Task: estimate the detailed balance with unit sticking on r2SCAN+rVV10//rev-vdW-DF2 result for [CH3][N]1[SiH]2[N]([CH3])[C]12[CH3] adsorbed on Ir(111) (remark: the same calculation in rev-vdW-DF2 missed its lab check on binding energies; a pose with a barely broken bond is lower; some starts fell apart, so it may be short-lived).
Answer: log10(k_des/s⁻¹) at 200 °C -27.3, log10(k_des/s⁻¹) at 300 °C -18.8 and log10(k_des/s⁻¹) at 400 °C -12.9

Task: estimate the detailed balance with unit sticking on r2SCAN+rVV10//rev-vdW-DF2 result for SiBr₄(ads) on TiSi₂(021) (C49 structure, Si termination, a < c < b) (remark: the same calculation in rev-vdW-DF2 missed its lab check on binding energies).
Answer: log10(k_des/s⁻¹) at 200 °C 12.5, log10(k_des/s⁻¹) at 300 °C 13.1 and log10(k_des/s⁻¹) at 400 °C 13.5

Task: estimate the detailed balance with unit sticking on optB88-vdW//rev-vdW-DF2 result for BH3 adsorbed on Ru(0001) (remark: the same calculation in rev-vdW-DF2 missed its lab check on binding energies).
Answer: log10(k_des/s⁻¹) at 200 °C -12.5, log10(k_des/s⁻¹) at 300 °C -7.4 and log10(k_des/s⁻¹) at 400 °C -3.8

Task: estimate the detailed balance with unit sticking on optB88-vdW//rev-vdW-DF2 result for Mo(N(CH3)2)4 adsorbed on Si-terminated hexagonal MoSi2(10-11) (remark: the same calculation in rev-vdW-DF2 missed its lab check on binding energies).
Answer: log10(k_des/s⁻¹) at 200 °C -1.6, log10(k_des/s⁻¹) at 300 °C 2.7 and log10(k_des/s⁻¹) at 400 °C 5.7